DFT results

Formula, Space group, Theory, Mean Bader charge (La) [e], Mean Bader charge (Rh) [e], Mean Bader charge (Sn) [e]
LaRh2Sn4, Pnma, DFT-r2SCAN, 1.40, -1.03, 0.16